Computed values

Task: estimate the HSE06 result for a native N interstitial (N_i) in AlN (charge +2, spin 1/2, about C1 symmetry, nucleus: Al with 4 N at 1.82 to 1.93 Å, 1.93 Å from the atom with the most spin) (remark: the isotropic part lacks core polarization).
Answer: smallest-magnitude principal component of A(²⁷Al) 2.49 MHz, ²⁷Al principal hyperfine constant Aii (middle in magnitude) 3.01 MHz and largest-magnitude principal value of the ²⁷Al hyperfine tensor 12.1 MHz

Q: What does HSE06 give for a C substitutional on Al (CAl) in corundum (Al2O3) (charge +3, spin 1, about C1 symmetry, nucleus: Al with 6 O at 1.84 to 2.03 Å, 2.0 Å from the atom with the most spin) (remark: the isotropic part lacks core polarization)?
A: The smallest-magnitude principal component of A(²⁷Al) is -10.1 MHz, the ²⁷Al principal hyperfine constant Aii (middle in magnitude) is -10.5 MHz and the largest-magnitude principal value of the ²⁷Al hyperfine tensor is -11.6 MHz.